DFT results

Crystal  System  Functional  Remark  Result
MoCl4* dissociation to MoCl3* + Cl* on C2H5/Mo(110) with 3.6 C2H5 species/nm²  periodic surface cell of 1.12 square nanometres  harmonic transition-state theory on RPBE//rev-vdW-DF2  it may split as it lands; may be too fast, as any rise to the separated fragments isn't counted; further bonds break past the saddle  log10 of the forward rate constant in s⁻¹ (200 °C) 10.2; log10 of the forward rate constant in s⁻¹ (300 °C) 10.6; log10 of the forward rate constant in s⁻¹ (400 °C) 10.9
amorphous SiO2 with 4.1 OH/nm²  reaction O-SiH2(NHtBu)* + H2O → O-SiH2(OH)* + tBuNH2 (co-reactant's ligand exchange; following O-H* + SiH2(NHtBu)2 → O-SiH2(NHtBu)* + tBuNH2; the grafted Si is bonded to one O of the surface), 1.45 nm² simulation cell  r2SCAN+rVV10  one patch of a glass that a learned potential made  zero-point correction to the activation barrier (from the adsorbed state) -0.09 eV; zero-point correction to the transition-state energy (relative to the separated reactants) 0.01 eV; zero-point correction to the adsorption energy before reaction 0.11 eV; zero-point correction to the reaction energy (from the separated reactants to the separated products) 0.12 eV
Au cluster with 3 atoms on Al(111)  without surface reaction  RPBE  the same calculation in r2SCAN+rVV10 missed its lab check  energy of the heaped or upright form less the flat-lying form 0.77 eV
bare amorphous InGaZnO4  C atom (in C6H18N3Si; bonded to 3 H and N; C-N 1.45 Å; one of 5 alike) of reacted SiH(NMe2)3 (split into C6H18N3Si (on O and Zn) and H (on Ga)), coverage 0.86 per nm²  HSE06 ΔSCF on r2SCAN+rVV10 geometries  not checked against measurements; one small patch, and a learned potential made the glass; other products may be lower  core-level C 1s binding-energy shift (relative to C bonded to 3 H and N in gaseous SiH(NMe2)3) 0.66 eV